Computed values

| compound | case | functional | result |
|---|---|---|---|
| CuAu-ordered InGaP2 | uniaxial strain ∥ [110]: +1.5% | GFN1-xTB (tight binding) | minimum optical phonon frequency ω_min at the Γ point (imaginary modes negative) 69.98 1/cm |
| CrB-type ZrNi | at 5 GPa | PW91 | DOS near E_F (about ±0.2 eV) 0.699 states/eV per atom; Fermi velocity averaged over the Fermi surface 3.179 10⁵ m/s |